First-principles data

r²SCAN+rVV10 predicts that β-hafnium nitride bromide in R-3m has a net magnetic moment μ of 0.00 μ_B/atom.
r²SCAN predicts that monoclinic Ho3IrGe3 in C2/m (remark: 4f moments left out) has a net magnetic moment μ of 0.00 μ_B/atom.